compound & symmetry & case & functional & κL at 100 nm grain size [W/m-K] & isochoric heat capacity per unit volume [MJ/(m³ K)] & anharmonic linewidth/frequency (heat-capacity-weighted, %) & third- to second-order force ratio F3/F2 in percent at classical thermal displacements \\
\hline
quadruple perovskite YCu3Fe4O12 & Im-3 & at 300 K & r²SCAN+U & 3.6 & 3.17 & 2.9 & 14 \\